| Compound | System | Functional | Remark | Peak pull-back force F_max(Cl) [eV/Å] | Cl rise at F_max [Å] | Ejection angle from the surface normal as the Cl clears the surface [deg] | Parallel kinetic energy E_∥ of Cl on clearing the surface [eV] | Slab kinetic energy as the Cl atom clears the surface [eV] | Maximum atomic displacement in the slab as the Cl atom clears the surface [Å] |
|---|---|---|---|---|---|---|---|---|---|
| reconstructed OH-terminated amorphous InGaZnO₄ surface with 3.4 HCl/nm² added | recoil ejection of Cl from the surface, outermost Cl coordinated to 1 Zn of the surface, one run after a 5.656 eV kick straight out along the normal, lateral cell area 1.16 nm², 0 K | r²SCAN molecular dynamics | the fragment may still share charge with the slab where its flight was stopped; a learned potential made the glass | 1.81 | 1.10 | 32 | 0.41 | 0.35 | 0.44 |